Calculated properties

The (10-10) surface plane of CdS [P6<sub>3</sub>/mmc, #194] (6.6 Å thick layer) was studied in LDA, where its surface energy γ equals 0.6 J m-2.
The (100) surface of Ga2SeS [Pmn21] (9.3 Å film) was studied in PBEsol, where its surface energy γ equals 0.6 J m-2.
The (110) surface of Nb2W3 [C2/m] (8.5 Å film) was studied in SevenNet-0 (machine-learned potential), where its surface energy γ equals 3.3 J m-2.
Within PBE, the (10-10) surface plane of GaSe [P6<sub>3</sub>/mmc, #194] (6.5 Å thick layer) is found to have a surface energy γ of 0.3 J m-2.
The (101) surface plane of PtCuAl<sub>4</sub> [P4/mmm, #123] (10.1 Å thick layer) was studied in PBEsol, where its surface energy γ equals 1.4 J m-2.
Within MACE-MPA-0 (machine-learned potential), the (001) surface plane of orthorhombic Ca<sub>3</sub>NAs (10.0 Å thick layer) is found to have a surface energy γ of 0.8 J m-2.
The (001) surface plane of lacunar spinel GaTa<sub>4</sub>Se<sub>8</sub> (15.5 Å thick layer) was studied in PBE (remark: doubtful: it includes the strain energy of another functional's geometry), where its surface energy γ equals 0.3 J m-2.
Within LDA, the (11-20) surface plane of HfSiC<sub>2</sub> [R3m, #160] (9.8 Å thick layer) (remark: doubtful: it includes the strain energy of another functional's geometry) is found to have a surface energy γ of 1.7 J m-2.
Within PBEsol, the (100) surface of rutile GeO2 [P42/mnm] (4.4 Å film) is found to have a surface energy γ of 1.0 J m-2.
The (100) surface plane of CoMoGe<sub>2</sub> [P2<sub>1</sub>, #4] (14.5 Å thick layer) was studied in PBE (remark: doubtful: it includes the strain energy of another functional's geometry), where its surface energy γ equals 1.4 J m-2.
The (100) surface plane of Pb<sub>2</sub>SSe [P4/nmm, #129] (8.5 Å thick layer) was studied in LDA (remark: doubtful: it includes the strain energy of another functional's geometry), where its surface energy γ equals 0.4 J m-2.
The (010) surface plane of Ta<sub>3</sub>CN<sub>2</sub> [Imm2, #44] (4.5 Å thick layer) was studied in PET-OMAD-S (machine-learned potential), where its surface energy γ equals 3.4 J m-2.
Within r2SCAN, the (100) surface plane of RuAsN [Pmn2<sub>1</sub>, #31] (4.2 Å thick layer) (remark: doubtful: it includes the strain energy of another functional's geometry) is found to have a surface energy γ of 1.6 J m-2.
The (010) surface plane of PdSe<sub>2</sub> [Pa-3, #205] (9.4 Å thick layer) was studied in PET-OMat-S (machine-learned potential), where its surface energy γ equals 0.2 J m-2.
The (11-20) surface plane of GeSiCSn [R3m, #160] (5.7 Å thick layer) was studied in PBEsol (remark: doubtful: it includes the strain energy of another functional's geometry), where its surface energy γ equals 1.3 J m-2.
The (11-20) surface of MgSiN2 [R3m] (6.2 Å film) was studied in SevenNet-0 (machine-learned potential), where its surface energy γ equals 1.1 J m-2.